* orthorhombic RbPCrO4 (space group Pna21): PBE+U formation energy -2.52 eV/atom
* monoclinic AlBP2 (space group C2/m): LDA formation energy -0.24 eV/atom
* Pt5Se4 (space group P21/c): PET-OMAD-S (machine-learned potential) formation energy -0.32 eV/atom [experiment: formation enthalpy -265.4 kJ/mol (298 K)]
* trigonal Sc5VN6 (space group P-3m1): PET-OMat-S (machine-learned potential) formation energy -1.81 eV/atom